| Formula | Method | Remark | Thermodynamic threshold (T = 0 K) [eV] |
|---|---|---|---|
| dissociative electron attachment to gas-phase GeCl(OH)2 forming OH⁻ and GeCl(OH) | ωB97M-V//ωB97X-D3(BJ) | not checked against measurements | 0.30 |